According to r2SCAN+rVV10, orthorhombic MgRh2 in Pnma, #62 has a magnetic moment of 0.0 Bohr magnetons per atom.
According to DFT-r2SCAN, SiAs2Te4 in R-3m has a magnetic moment of 0.0 Bohr magnetons per atom.
According to DFT-r2SCAN, monoclinic Sc3RuSi3 in C2/m, #12 has a magnetic moment of 0.0 Bohr magnetons per atom.
According to DFT-r2SCAN, orthorhombic Na6HgBi5 in Cmmm, #65 has a magnetic moment of 0.0 Bohr magnetons per atom.
According to r2SCAN+rVV10, orthorhombic SrB2O4 in Pbcn, #60 has a magnetic moment of 0.0 Bohr magnetons per atom.
According to r2SCANh, monoclinic Ge(TeO3)2 in P21/c, #14 has a magnetic moment of 0.0 Bohr magnetons per atom.
At the DFT-r2SCAN level, tetragonal LiVAs in P4/nmm, #129 shows a magnetic moment of 0.0 Bohr magnetons per atom.
At the DFT-r2SCAN level, orthorhombic CaCuSn in Imm2, #44 shows a magnetic moment of 0.0 Bohr magnetons per atom.
At the DFT-HSE06 level, orthorhombic LaYO3 in Ibca, #73 shows a magnetic moment of 0.0 Bohr magnetons per atom.
According to HSE06+D3, monoclinic AgIn2AsTe2 in Cc, #9 has a magnetic moment of 0.0 Bohr magnetons per atom.
According to DFT-r2SCAN, TaSi2 in I4/mmm has a magnetic moment of 0.0 Bohr magnetons per atom.
According to DFT-HSE06, tetragonal Al2GeS in I-42d, #122 has a magnetic moment of 0.0 Bohr magnetons per atom.